Computed values

monoclinic LaGaO2 (P21, no. 4) / DFT (r2SCAN) / E_hull (compound itself excluded from the hull): 64 meV/atom / total DOS at the Fermi energy: 0.07 per eV per atom